First-principles data

PbSnI4 (Pmm2) was studied in r2SCAN, where its electron density-of-states effective mass equals 0.81 m_e, its lightest principal electron mass equals 0.09 m_e, its electron effective mass in the heaviest direction equals 8.14 m_e, its splitting between the lowest and next conduction bands at the conduction band minimum equals 0.30 eV, its valence-band DOS effective mass equals 0.99 m_e and its effective hole mass mh* along the direction of smallest mass equals 0.36 m_e.

Within r2SCAN, trigonal Cd2ZnGe3O9 (#147) is found to have an electron density-of-states effective mass of 0.24 m_e, a lightest principal electron mass of 0.24 m_e, an electron effective mass in the heaviest direction of 0.25 m_e, a splitting between the lowest and next conduction bands at the conduction band minimum of 1.69 eV, a valence-band DOS effective mass of 9.07 m_e and an effective hole mass mh* along the direction of smallest mass of 3.56 m_e.

Within r2SCAN+rVV10, orthorhombic CaIn2Te4 (#66) is found to have an electron density-of-states effective mass of 0.40 m_e, a lightest principal electron mass of 0.21 m_e, an electron effective mass in the heaviest direction of 0.49 m_e, a splitting between the lowest and next conduction bands at the conduction band minimum of 1.01 eV, a valence-band DOS effective mass of 0.89 m_e and an effective hole mass mh* along the direction of smallest mass of 0.36 m_e.

tetragonal Sr3PbS4 (#139) was studied in r2SCAN, where its electron density-of-states effective mass equals 0.60 m_e, its lightest principal electron mass equals 0.20 m_e, its electron effective mass in the heaviest direction equals 2.26 m_e, its splitting between the lowest and next conduction bands at the conduction band minimum equals 0.13 eV, its valence-band DOS effective mass equals 0.75 m_e and its effective hole mass mh* along the direction of smallest mass equals 0.20 m_e.

AsSeI (P21/c) was studied in r2SCAN+rVV10, where its electron density-of-states effective mass equals 0.91 m_e, its lightest principal electron mass equals 0.36 m_e, its electron effective mass in the heaviest direction equals 1.35 m_e, its splitting between the lowest and next conduction bands at the conduction band minimum equals 0.01 eV, its valence-band DOS effective mass equals 3.40 m_e and its effective hole mass mh* along the direction of smallest mass equals 1.49 m_e.

trigonal Te3S (#152) was studied in r2SCAN, where its electron density-of-states effective mass equals 0.82 m_e, its lightest principal electron mass equals 0.39 m_e, its electron effective mass in the heaviest direction equals 0.54 m_e, its splitting between the lowest and next conduction bands at the conduction band minimum equals 1.20 eV, its valence-band DOS effective mass equals 2.98 m_e and its effective hole mass mh* along the direction of smallest mass equals 0.25 m_e.

Within r2SCAN, monoclinic HgWO4 (#13) is found to have an electron density-of-states effective mass of 2.63 m_e, a lightest principal electron mass of 0.48 m_e, an electron effective mass in the heaviest direction of 3.87 m_e, a splitting between the lowest and next conduction bands at the conduction band minimum of 1.19 eV, a valence-band DOS effective mass of 2.47 m_e and an effective hole mass mh* along the direction of smallest mass of 0.52 m_e.

Rb2TlAgBr6 (P21/c) was studied in r2SCAN+rVV10, where its electron density-of-states effective mass equals 0.67 m_e, its lightest principal electron mass equals 0.47 m_e, its electron effective mass in the heaviest direction equals 0.76 m_e, its splitting between the lowest and next conduction bands at the conduction band minimum equals 1.62 eV, its valence-band DOS effective mass equals 3.17 m_e and its effective hole mass mh* along the direction of smallest mass equals 0.70 m_e.

Within r2SCAN+rVV10, tetragonal InAl3Sb4 (#121) is found to have an electron density-of-states effective mass of 0.42 m_e, a lightest principal electron mass of 0.34 m_e, an electron effective mass in the heaviest direction of 0.37 m_e, a splitting between the lowest and next conduction bands at the conduction band minimum of 0.22 eV, a valence-band DOS effective mass of 1.10 m_e and an effective hole mass mh* along the direction of smallest mass of 0.37 m_e.

hexagonal CrN (#194) was studied in r2SCAN, where its electron density-of-states effective mass equals 6.11 m_e, its lightest principal electron mass equals 0.42 m_e, its electron effective mass in the heaviest direction equals 8.15 m_e, its splitting between the lowest and next conduction bands at the conduction band minimum equals 0.15 eV, its valence-band DOS effective mass equals 5.72 m_e and its effective hole mass mh* along the direction of smallest mass equals 2.63 m_e.

orthorhombic BaCuSbSe3 (#63) was studied in a calculation of effective masses (r2SCAN on HSE06's structure, without spin-orbit coupling), where its electron density-of-states effective mass equals 1.26 m_e, its electron effective mass in the heaviest direction equals 3.68 m_e, its valence-band DOS effective mass equals 0.49 m_e and its minimum splitting between the top two valence bands near the VBM equals 0.47 eV.

CaZn2N2 (P-3m1) was studied in r2SCAN, where its electron density-of-states effective mass equals 0.16 m_e, its lightest principal electron mass equals 0.17 m_e, its electron effective mass in the heaviest direction equals 0.17 m_e, its splitting between the lowest and next conduction bands at the conduction band minimum equals 2.59 eV, its valence-band DOS effective mass equals 1.37 m_e and its effective hole mass mh* along the direction of smallest mass equals 0.58 m_e.

trigonal SrMg5SbAs3 (#156) was studied in r2SCAN+rVV10, where its electron density-of-states effective mass equals 1.63 m_e, its lightest principal electron mass equals 0.28 m_e, its electron effective mass in the heaviest direction equals 1.24 m_e, its splitting between the lowest and next conduction bands at the conduction band minimum equals 0.58 eV, its valence-band DOS effective mass equals 1.90 m_e and its effective hole mass mh* along the direction of smallest mass equals 0.51 m_e.

hexagonal CaAl2P2 (#194) was studied in r2SCAN+rVV10, where its electron density-of-states effective mass equals 1.49 m_e, its lightest principal electron mass equals 0.26 m_e, its electron effective mass in the heaviest direction equals 2.91 m_e, its splitting between the lowest and next conduction bands at the conduction band minimum equals 0.11 eV, its valence-band DOS effective mass equals 0.36 m_e and its effective hole mass mh* along the direction of smallest mass equals 0.12 m_e.

hexagonal RhSeCl (#186) was studied in r2SCAN+rVV10, where its electron density-of-states effective mass equals 4.39 m_e, its lightest principal electron mass equals 0.86 m_e, its electron effective mass in the heaviest direction equals 1.63 m_e, its splitting between the lowest and next conduction bands at the conduction band minimum equals 0.31 eV, its valence-band DOS effective mass equals 6.45 m_e and its effective hole mass mh* along the direction of smallest mass equals 1.68 m_e.

Within r2SCAN, Ba2FeTaO6 (R-3m) is found to have an electron density-of-states effective mass of 10.74 m_e, a lightest principal electron mass of 7.84 m_e, an electron effective mass in the heaviest direction of 37.92 m_e, a splitting between the lowest and next conduction bands at the conduction band minimum of 0.06 eV, a valence-band DOS effective mass of 6.52 m_e and an effective hole mass mh* along the direction of smallest mass of 1.76 m_e.